First-principles data

## gaseous WPhCl5, name: pentachloro(phenyl)tungsten
ωB97X-D3(BJ) results
zero-point energy: 2.673 eV

## gaseous SnH3(NiPr2)⁺, doublet, cation of: (diisopropylamido)trihydridotin
ωB97X-D3(BJ) results
zero-point energy: 5.905 eV

## gaseous Ir(MeCp), name: (methylcyclopentadienyl)iridium
ωB97X-D3(BJ) results
zero-point energy: 3.020 eV

## gaseous NiOF⁻, triplet, anion of: fluorooxonickel
ωB97X-D3(BJ) results
zero-point energy: 0.112 eV